Calculated properties

Nb3IrPt2 in P4/mmm, (110) surface, 6.0 Å film / HSE / DOS within ~0.2 eV of E_F: 0.835 states/eV per atom
monoclinic Pt₆Cu₅Al in No. 12, Zn atom occupying a Cu lattice site (site 3 of 3), 1/15 substitution / GGA-PBEsol / DOS within ~0.4 eV of E_F: 0.579 states/eV per atom